DFT-r2SCAN predicts that a Ga atom (bonded to 4 O; 3.56 Å from the defect) at an O vacancy (charge +2; the missing O was bonded to 1 In and 3 Zn; nearest metals In at 2.2 Å, Zn at 2.3 Å, Zn at 2.4 Å, Zn at 2.5 Å and Ga at 3.6 Å) in a-InGaZnO4 (low density, 5.24 g/cc) (remark: such values missed their lab check; a learned potential made the glass; includes a lasting rearrangement of the glass) has a C_Q(⁷¹Ga) of 17.0 MHz and an electric field gradient asymmetry parameter of 0.60.